First-principles data

Q: What does PBE+U give for NaMn₂InSe₄ (I4̄2m)?
A: The magnetization M is 0.00 μB per atom.

Q: What does DFT (PBEsol) give for FeCo₂Pd (C2/m)?
A: The formation energy per atom is 0.16 eV atom⁻¹.

Task: estimate the HSE06@PBE result for HfZr₃O₈ (Amm2) (+1.5% [100] uniaxial strain).
Answer: calculated E_g 6.11 eV

Task: estimate the DFT (PBE) result for CdPbSSe (R3m).
Answer: calculated direct gap E_g,dir 0.923 eV

Q: What does DFT (r2SCAN) give for Ge₃Si (P4̄m2)?
A: The lowest optical phonon frequency at Γ (imaginary shown as negative) is 95.30 1/cm.

Task: estimate the DFT-LDA result for Ti₃Al₅ (Pmmm) (uniaxial ε_[100] = +2%, ε_⊥ = 0).
Answer: DOS within ~0.2 eV of E_F 0.599 states/eV per atom

Q: What does DFT (PBE) give for Ta₃As₅ (Pmmm) (P = 4 GPa)?
A: The DOS within ~0.2 eV of E_F is 0.539 states/eV per atom.

Q: What does WC give for Rb₂CaH₄ (I4/mmm) (-3% biaxial (110) strain at constant perpendicular cell length)?
A: The hole effective mass (harmonic mean over directions) is 1.191 m_0, the E(ε) − E(0) is 5.858 meV/atom and the average in-plane stress (tensile positive) is -1.639 GPa.